Simulation summary

Cl1 In1 S1 (Pmmn, #59); r2SCAN+rVV10; absolute ratio of negative- to positive-Grüneisen mode contributions to thermal expansion at 300 K, calculated with r²SCAN: 0.00 %
SrIr6B4 (P6/mmm); r2SCAN; absolute ratio of negative- to positive-Grüneisen mode contributions to thermal expansion at 300 K, calculated with r²SCAN: 0.00 %; mean linear thermal expansion coefficient at 300 K within the full quasi-harmonic approximation (r2SCAN): 6.6 10⁻⁶/K